Q: What does r2SCAN meta-GGA give for LiGe2 (F-43m)?
A: The formation energy is 0.05 eV atom⁻¹.

Q: What does r2SCAN meta-GGA give for RbInSn2Te6 (P1)?
A: The formation energy is -0.47 eV atom⁻¹.

Task: estimate the r2SCAN meta-GGA result for GdPtGeH (P-6m2).
Answer: shear modulus of elasticity 65 GPa and modulus of elasticity 167 GPa

Task: estimate the HSE06 hybrid DFT result for LiBPO4F (Cc).
Answer: calculated direct band gap 8.97 eV

Task: estimate the r2SCAN+rVV10 result for PbAl(OH)2F3 (P-1).
Answer: formation energy -2.47 eV atom⁻¹

Task: estimate the DFT (PBE) result for BaAuIn (Pnma).
Answer: formation energy -0.63 eV atom⁻¹

Q: What does the RPA on formation and cohesion (on PBE's orbitals) give for InAlSb2 (P-4m2)?
A: The E_f (RPA) is -0.21 eV atom⁻¹ and the atomisation energy per atom within the random phase approximation (RPA) is 2.99 eV atom⁻¹.

Task: estimate the r2SCAN+U result for FeSbF6 (R-3).
Answer: volume per atom 14.9 A^3/atom

Task: estimate the HSE06 hybrid DFT result for KAsF6 (Fm-3m).
Answer: calculated band-gap energy 8.39 eV

Q: What does r2SCAN meta-GGA give for KMn2CuAs2 (I4/mmm)?
A: The crystal density is 4.36 g/cm3, the decomposition energy (negative if stable) is 84 meV/atom and the cohesive energy per atom is 3.26 eV atom⁻¹.

Q: What does r2SCAN meta-GGA give for olivine-type LiScSiO4?
A: The formation energy is -3.23 eV atom⁻¹.

Q: What does r2SCAN+rVV10 give for K2LaIO6 (Fm-3m)?
A: The incompressibility is 119 GPa.